Calculated properties

We ran ωB97M-V//ωB97X-D3(BJ) on the electron-induced cleavage of a free NiO(OH) molecule into neutral NiO, the OH⁺ fragment ion and 2 outgoing electrons (remark: not checked against measurements) and found that its 0 K thermochemical threshold energy is 16.46 eV.